We ran TASK on interstitial H near the SiO2/Si(110) interface (interface 2, 3.4 Å deep in Si, 2 bonded Si neighbours when charged +1, 1 when charged -1) (remark: one site in one model; shallow levels aren't counted; its depth differs with its charge) and found that its ground-state charge state in the p-type limit (E_F at the Si VBM) is 1 e and its thermodynamically stable charge state for E_F at the Si CBM is -1 e. We ran HISS on an O vacancy near the interface of HfO2/SiO2 on the Si(001) substrate (0.1 Å into the amorphous SiO2 from interface 2, the first interface of SiO2 with HfO2, at a site bonded to 2 Hf + 1 Si) (remark: one site in one model; shallow levels aren't counted) and found that its ground-state charge state in the p-type limit (E_F at the Si VBM) is 2 e and its thermodynamically stable charge state for E_F at the Si CBM is 0.00 e.